Simulation summary

According to HSE, Rb2InBiI6 [R-3, rhombohedral] has a computed band gap of 1.46 eV.
At the SOGGA level, CuZnAs [P63mc] shows a density of states within about 0.2 eV of the Fermi level of 0.092 states/eV per atom.
According to TM, Mg4ZnGa [P4/mmm, tetragonal] (remark: doubtful) has a density of states within about 0.2 eV of the Fermi level of 0.323 states/eV per atom.
At the GGA-PBEsol level, Cr4C5 [I4/m] shows a volume of 8.6 Å³/atom.